Computed values

Q: What does HSE06 give for a S substitutional on N neighboring a vacancy on the Ga sublattice (S_N–V_Ga) in wurtzite GaN in P6₃mc (charge 0, spin 1, about C1 symmetry, nucleus: Ga with 4 N at 1.92 to 1.95 Å, 1.94 Å from the atom with the most spin)?
A: The ⁶⁹Ga quadrupolar coupling constant C_Q is 12.6 MHz, the quadrupolar asymmetry parameter η_Q is 0.69, the spin-up minus spin-down electron count in the atom's Voronoi cell is -0.003 electrons, the s-orbital spin population in the atom's PAW sphere is -0.005 electrons, the site-projected net spin of p character (PAW sphere) is -0.011 electrons and the d-projected spin magnetization within the atom's PAW sphere is 0.010 electrons.